Computed values

Within HSE06 hybrid DFT, N on O's site next to a vacancy of O in bixbyite In2O3 in Ia-3 (remark: the host may rearrange around N_O–v_O(+6); N_O–v_O(+6) may not be converged; the host may rearrange around N_O–v_O(+4)) is found to have a (6+/4+) thermodynamic transition level above the valence band edge of 0.46 eV and a (6+/4+) thermodynamic transition level below the conduction band edge of 2.14 eV.
Substitutional N on the O site (N_O) in Y6WO12 in R-3, rhombohedral (on the 18f position with (x, y, z) = (0.04, 0.18, 0.89)) was studied in r²SCAN with HSE06 band edges, where its FWHM at 300 K of the luminescence from electron capture by a centre of charge 0 equals 0.75 eV.
I on Se's site in BaAsSe3 in P21/c (site 4e at 0.36 0.5 0.27) was studied in r²SCAN+rVV10 with HSE06 band edges, where its full width at half maximum of the emission band at 300 K for hole capture at charge 0 equals 0.37 eV.
A dilute Co impurity in eta2-CuAl was studied in r2SCAN meta-GGA (remark: it replaces Cu), where its enthalpy of dissolution per solute atom at saturation equals 0.20 eV and its misfit volume ΔV equals -2.6 Å³ per solute atom.
NaAg2RuBr8 in P2/m, monoclinic was studied in r²SCAN+rVV10, where its exfoliation energy (E_exf) equals 15.2 meV Å⁻², its energy cost per atom of exfoliating a layer equals 69 meV/atom, its monolayer ionization energy equals 6.56 eV and its E_vac − E_CBM (monolayer) equals 6.47 eV.
The (01-12) surface of RhF3 in R-3c, rhombohedral (outermost layer half a plane of F, subsurface F and Rh, from the bulk band edges) was studied in r2SCAN meta-GGA, where its E_vac − E_CBM equals 6.84 eV.
The (10-2) surface of ordered Hf0.25Zr0.75O2 in P-1, triclinic (outermost layer 4 O, subsurface 2 O) was studied in r2SCAN meta-GGA, where its occupied surface-state level above the bulk VBM equals 0.18 eV and its direction-averaged surface stress (tensile positive) equals 0.2 N/m.
The S-Li pair (S_N–Li_Ga) in wurtzite GaN in P63mc, hexagonal was studied in r2SCAN meta-GGA, where its lowest total energy found for defects 3.23 Å apart minus that of the nearest pair in the -1 charge state equals 0.73 eV, its lowest total energy found for defects 3.73 Å apart minus that of the nearest pair in the -1 charge state equals 0.89 eV, its lowest total energy found for defects 3.74 Å apart minus that of the nearest pair in the -1 charge state equals 0.92 eV and its lowest total energy found for defects 4.54 Å apart minus that of the nearest pair in the -1 charge state equals 0.93 eV.
Within r2SCAN meta-GGA, the (110) surface of MgSc2S4 thiospinel (outermost layer half a plane of S, subsurface half a plane of Sc, half a plane of S and MgScS2) is found to have an occupied surface-state level above the bulk VBM of 0.34 eV and a direction-averaged surface stress (tensile positive) of -0.2 N/m.
Within DD-RSH-CAM, an O interstitial (O_i) in ZnSeO3 in Pnma, orthorhombic (remark: further charges may be stable) is found to have a (0/2−) thermodynamic transition level above the valence band edge of 3.96 eV and a (0/2−) thermodynamic transition level below the conduction band edge of 2.37 eV.
Within r2SCAN meta-GGA, the (010) surface of BaY2Si2O7F2 in P-1 (ending in F over O, from the bulk band edges) is found to have a valence band maximum below the vacuum level of 6.56 eV.
LaY15O24 in C2, monoclinic was studied in r2SCAN meta-GGA, where its E_form equals -3.85 eV/atom.